Compound; Symmetry; Case; Method; Remark; Result
La2ScGa2; C2/m; -; DFT (r2SCAN); -; "electrons per atom (filled shells, Ga 4s) 1.2; band centre from the Fermi level (filled shells, Ga 4s) -5.83 eV; electrons per atom (filled shells, Ga 4p) 2.4; band centre from the Fermi level (filled shells, Ga 4p) -1.25 eV"
Y2RhSb; Amm2; -; DFT (r2SCAN); -; "plasma frequency 1.78 eV; rms Fermi velocity 3.08 ×10⁵ m/s; resistivity times mean free path 54.3 ×10⁻¹⁶ Ω m²; lowest plasma frequency 0.85 eV; highest plasma frequency 2.16 eV; resistivity times mean free path along best axis 35.8 ×10⁻¹⁶ Ω m²"
C13H20ClGaN2O2; P-1; -; DFT (r2SCAN); -; r2SCAN gap without the coupling 3.15 eV
SrCaBi; P4/nmm; -; r2SCAN+rVV10; -; "interband ε2 (0.5 eV) 0.57; interband ε2 (0.75 eV) 2.8; interband ε2 (1 eV) 7.0; interband ε2 (1.25 eV) 6.6; interband ε2 (1.5 eV) 5.5; interband ε2 (2 eV) 7.1"
Sc2Ni2Si; Immm; -; DFT (r2SCAN); -; "unscreened plasma energy of free electrons 4.35 eV; least unscreened plasma energy over polarisations 2.63 eV; lowest plasmon 15.32 eV; plasmonic quality −ε1/ε2 at 633 nm 0.05; sunlight absorbed by an opaque piece 43 %; daylight through a 10 nm film 30 %"
EuGe(BO3)2; R-3; 151Eu Mössbauer spectrum; DFT (r2SCAN); -; "isomer shift against EuF3 (Eu) -14.0 mm/s; quadrupole coupling (Eu) -17.93 mm/s; field gradient Vzz (Eu) -14.3 ×10²¹ V/m²; field gradient's asymmetry (Eu) 0.00"
KEu(SeO4)2; P-1; -; DFT (r2SCAN); -; "mean Bader basin volume (K) 19.8 Å³; mean Bader basin volume (Eu) 15.1 Å³; mean Bader basin volume (Se) 8.0 Å³; mean Bader basin volume (O) 15.8 Å³"
YMgAuZn; F-43m; -; DFT (r2SCAN); -; "plasma frequency 5.50 eV; rms Fermi velocity 7.02 ×10⁵ m/s; resistivity times mean free path 12.3 ×10⁻¹⁶ Ω m²"
AgAu5Zn2; Pbam; -; DFT (r2SCAN); -; "unscreened plasma energy of free electrons 7.12 eV; least unscreened plasma energy over polarisations 6.98 eV; plasmonic quality −ε1/ε2 at 633 nm 2.4; sunlight absorbed by an opaque piece 21 %; daylight through a 10 nm film 47 %; width of hyperbolic range 0.00 eV"
Cu2PdTe2Se; C2/m; -; DFT (r2SCAN); -; states at the Fermi level 0.28 per eV per atom
Sr2BiIrO6; P21/c; -; DFT (r2SCAN); -; "quadrupole coupling size (Bi) 65.7 MHz; highest NQR line (Bi) 10.6 MHz"
Sc3MgFe8; R3m; -; DFT (r2SCAN); metallic, and in good metals electrons carry most of the heat; "bulk over shear modulus 1.81; longitudinal sound speed 5.87 km/s; transverse sound speed 3.32 km/s; mean sound speed 3.69 km/s; Debye temperature 449 K; minimum lattice thermal conductivity 1.2 W/(m K)"